Computed values

W3Ir in Pm-3n by SevenNet-0 (machine-learned potential) => isotropic aggregate V_P 4.795 km/s, transverse sound velocity v_t of the polycrystalline aggregate 2.009 km/s, Debye temperature from elastic constants 269.1 K
La₃OP₂ in Immm by PBEsol => N(E) within ~0.2 eV of E_F 0.288 states/eV per atom, modulus of rigidity (Hill average) 47.13 GPa, isotropic Young's modulus in the Voigt–Reuss–Hill (VRH) scheme 120.0 GPa, polycrystalline Poisson's ratio ν (Hill average) 0.273, isotropic aggregate V_P 5.051 km/s, transverse sound velocity v_t of the polycrystalline aggregate 2.824 km/s
hexagonal CoGeMn, (101̄0) in-plane biaxial strain of +2.4%, no out-of-plane cell relaxation by PET-OMat-S (machine-learned potential) (remark: without LO-TO splitting) => top zone-centre optical mode 267 cm^-1
Au₃Cu in I4/mmm, biaxial ε_∥ = -1.2%, (100) plane by PET-OMAD-S (machine-learned potential) => frequency of the lowest Γ-point optical mode (negative values denote imaginary frequencies) 83.84 cm^-1
O₃Ti in P6₃/mmc by HSE06 => cell volume per atom 14 A^3/atom
CGeSi₁₀ in P3m1, biaxial ε_∥ = -2%, (0001) plane by SOGGA => theoretical E_g 0.0 eV
AlB₂BaGaO₇ in R3 by r2SCAN+D4 => cell volume per atom 15 A^3/atom
Ag₂F₅Sc in Immm, same cell size and shape as Ag₂AlF₅ by HSE06+BSE => binding energy of the first direct exciton 1.265 eV
Mg₂SeTe in R3̄m by r²SCAN => cell volume per atom 23 A^3/atom
CoFe₃N₂Ni₂Zn₂ in Fmmm by PBEsol => net magnetic moment μ 0.6 μB per atom
CoNi₂Si₆ in P3̄m1 by PBEsol => N(E) within ~0.2 eV of E_F 0.172 states/eV per atom
Ag₂BaS₂SeSr in Cm, at 1 GPa by PBEsol (remark: without LO-TO splitting) => top zone-centre optical mode 271 cm^-1
Ra₃Se₄Sr in Cmmm, same cell size and shape as Ra₃SrS₄ by r²SCAN => frequency of the lowest Γ-point optical mode (negative values denote imaginary frequencies) 40.52 cm^-1, mean electronic dielectric constant ε_∞ 4.889, mean long-wavelength refractive index 2.211
NbPt in Pmma by PBEsol => cell volume per atom 16 A^3/atom
CGa₂Ti₆ in P4/mmm by LDA => cell volume per atom 14 A^3/atom
PtRuScSn in I4̄m2 by r²SCAN => formation energy from the elements -0.8 eV/atom
PF₅ (phosphorus(V) fluoride) in P6₃/mmc, at 1 GPa by LDA => cell volume per atom 11 A^3/atom
Ag₂At₆CuLi₃ in P31m by HSE06 => formation energy from the elements -1.0 eV/atom
AsBa₂O₆Ta in Fm3̄m by PBEsol => formation energy from the elements -2.6 eV/atom
As₄BeSiSnZn in I4̄ by PBEsol => C33 111.4 GPa, C44 53.26 GPa, ω_max(Γ) of the simulation cell 489.3 cm^-1, mixing energy relative to Be₂SnSiAs₄ and Zn₂SnSiAs₄ in the I4̄ structure 18.51 meV per atom, polycrystalline Poisson's ratio ν (Hill average) 0.251, isotropic aggregate V_P 5.032 km/s
LiNbTe₂ in P6₃/mmc by MS-B86bl => harmonic average of the effective mass of holes over crystal directions 0.899 m₀
NaAlO2 in I-42d by vdW-DF (remark: without LO-TO splitting) => top zone-centre optical mode 764 cm^-1
Cd₂S₂TeZn in P3m1 by PBEsol (remark: without LO-TO splitting) => top zone-centre optical mode 295 cm^-1
Al₂AsGa₃P₄ in R3m by AM05 => harmonic average of the effective mass of holes over crystal directions 0.270 m₀